DFT results

LaPS (Pnma), As on S's site, site 4c at 0.01 0.25 0.31
functional: HSE06
donor level (+/0) above E_v: 0.23 eV
donor ionization energy (+/0): 0.51 eV
acceptor ionization energy (0/-): 0.34 eV
acceptor level (0/-) below E_c: 0.40 eV

AlMgAgF6 (P-31c), (10-10)-oriented surface, outermost layer Mg (out of MgAl), subsurface 2 F, 2 F, Al (out of MgAl) and 2 F, from the bulk band edges
functional: r2SCAN
VBM depth below vacuum: 5.06 eV

In2Pd4LaSr (P-6m2), (10-10)-oriented surface, outermost layer SrPd2, subsurface LaPd2
functional: r2SCAN
work function: 3.21 eV

bixbyite Y2O3, Ag_i migration, +1 charge state
functional: HSE06
remark: this method missed its lab check
three-dimensional diffusion barrier: 0.47 eV

C6H5Cu2N5 (P21/c), Cu vacancy, site 4e at 0.02 0.07 0.09, in equilibrium with the phases into which the crystal would decompose
functional: r²SCAN+rVV10 with HSE06 band edges
formation energy with the Fermi level at midgap: 1.21 eV

Mg2CaAs2 (P-3m1), As-site vacancy
functional: r²SCAN with HSE06 band edges
remark: further charges may be stable
double donor level (2+/+) above E_v: 0.13 eV
double donor level (2+/+) below E_c: 1.78 eV
donor level (+/0) above E_v: 1.88 eV
donor ionization energy (+/0): 0.03 eV

ZnGaInO4 (P2/m), defect pair of a Li-on-Zn substitution and a Sn-on-Ga substitution, ordered alloy structure
functional: r2SCAN
binding energy of the complex for Li_Zn′ + Sn_Ga^• -> (Li_Zn-Sn_Ga)^× (positive = bound): 0.48 eV

FeHo3B7 (Cmcm), (010)-oriented surface, outermost layer 2 B, subsurface Ho
functional: r2SCAN
work function: 3.17 eV